DFT results

α-ZrI2 in P2_1/m by r2SCAN+rVV10 -> B/G 1.69, longitudinal speed of sound 2.85 km/s, speed of sound (transverse waves) 1.64 km/s, average elastic wave velocity v_m 1.82 km/s, Debye characteristic temperature 170 K, κ_L,min 0.34 W m⁻¹ K⁻¹
CoZr6Br15 in Im-3m by r2SCAN+rVV10 -> net magnetic moment μ 0.00 μ_B/atom
ScPd2Ga3 in P6/mmm by DFT (r2SCAN) -> shortest Pd–Ga bond length 2.59 Å, shortest Sc–Pd bond length 3.00 Å
Cs2PtICl3 in Amm2 by r2SCAN+rVV10 -> energy separation ΔE to the next valence band 0.17 eV
LaRh4Sn6 intermetallic in I-42m by DFT (r2SCAN) -> average volume per atom 21.6 Å³/atom
Ba2ZnPuS5 in Cmc21 by r2SCAN+rVV10 -> net magnetic moment μ 0.44 μ_B/atom
Co2NiPt8 in C2/m by DFT (r2SCAN) -> per-atom electron population of the occupied Co(3d) states 7.6, centre of gravity of the occupied Co 3d states with respect to the Fermi energy -2.81 eV, per-atom electron population of the occupied Ni(3d) states 8.7, centre of gravity of the occupied Ni 3d states with respect to the Fermi energy -2.01 eV, per-atom electron population of the occupied Pt(5d) states 9.0, centre of gravity of the occupied Pt 5d states with respect to the Fermi energy -3.57 eV
LiSmS2 (lithium samarium sulfide) in R-3m by DFT (r2SCAN) -> shortest Li–S bond length 2.77 Å, shortest Sm–S bond length 2.79 Å
NdNiGa4 intermetallic in Cmcm by DFT (r2SCAN) -> real dielectric function ε_1(633 nm) -3.7, imaginary part of the relative permittivity at 633 nm 27
K5Br4F in I4/mmm by r2SCAN+rVV10 -> calculated E_gap 4.63 eV
RbAgMnSe2 in Cmme by r2SCAN+rVV10 -> average volume per atom 26.6 Å³/atom
AgSbOSe in P4/nmm by r2SCAN shifted to the HSE06 gap -> calculated absorption onset energy minus bandgap 0.71 eV, direct absorption onset at α = 10 μm⁻¹ 1.72 eV, direct absorption coefficient at 589 nm 18 per μm, ideal solar cell efficiency for a 0.5 μm thick absorber with direct absorption only 11.7 %